When a F substitutional on P in cubic BP (neutral charge state, relaxed off-site F configuration) is calculated with r2SCAN, the on-site force constant of F along the softest direction is 3.1 eV/Å², the middle eigenvalue of the on-site force-constant matrix of F is 3.1 eV/Å² and the largest eigenvalue of the on-site force-constant matrix of F is 19.1 eV/Å².